r2SCAN meta-GGA predicts that CeTh3O8 (space group Pmmm) has a formation energy of -4.1 eV per atom.

HSE06 hybrid DFT predicts that La2HgO2Te2 (space group P42/nmc) has a formation energy of -2.3 eV per atom.

r2SCAN+rVV10 gives Li2MgSnSe4 (space group I-4) a formation energy of -1.1 eV per atom.

r2SCAN meta-GGA predicts that BaPbIn2Ge8N14 (space group Cm) has a formation energy of -0.2 eV per atom.